First-principles data

At the rev-vdW-DF2//r2SCAN+rVV10 level, the reaction B(C2H5)3(g) + H* → B(C2H5)2* + C2H6(g) (exchange with a surface group; the molecule's C atom bonds to the surface group's H atom, and the rest of the molecule stays on the surface) at a surface Ga atom on hydrogen-covered GaN(0001) (H coverage of 3/4 monolayer, surface supercell of 1.05 nm²) (remark: not checked against measurements) shows an E_ads before reaction (negative = bound) of -0.57 eV, a ΔE_rxn from the separated reactants to the separated products of 0.29 eV, an energy change from separated reactants to products still adsorbed on the surface of -0.13 eV and an energy needed to release the adsorbed product into the gas phase of 0.42 eV.

At the r2SCAN+rVV10 level, the reaction ZrCl4 → ZrCl3* + Cl* (dissociative adsorption) on bare amorphous InGaZnO4 (1.16 nm² cell) (remark: not checked against measurements; one patch of a glass that a learned potential made) shows an adsorption energy E_ads of the reactant (negative = exothermic) of -3.79 eV, an E_rxn of the product vs. separated reactants of -3.44 eV and a reaction energy from the separated reactants to the product, at the best site found of -3.78 eV.

According to HSE06-D3(BJ)//r2SCAN+rVV10, the ligand transfer F* + SiHCl(CH3)2 → Cl* + SiHF(CH3)2, which hands Cl to a top Cd atom (originally bonded to 7 F) on CdF2(111) (1.50 nm² cell) (remark: not checked against measurements) has an E_ads before reaction (negative = bound) of -0.55 eV, a ΔE_rxn (separated reactants → separated products) of -1.21 eV, a reaction energy with products still adsorbed, relative to the separated reactants of -1.63 eV and an energy of the desorbed gaseous product relative to its adsorbed state of 0.42 eV.

According to RPBE//r2SCAN+rVV10, the reaction O-H* + SiH3Me → O-SiH2Me* + H2 (first ligand exchange) on α-cristobalite SiO₂(101) with a single-silanol density of 4.9 nm⁻² (computational cell spanning 1.63 nm^2) (remark: not checked against measurements) has an adsorption energy E_ads of the reactant (negative = exothermic) of 0.11 eV, a ΔE_rxn (separated reactants → separated products) of -0.55 eV, an E(separated products) − E(separated reactants) at the best site found of -0.67 eV, a relative energy of the adsorbed product state before desorption (separated reactants = 0) of -0.50 eV and an energy change on desorption of the product molecule (adsorbed → gas) of -0.05 eV.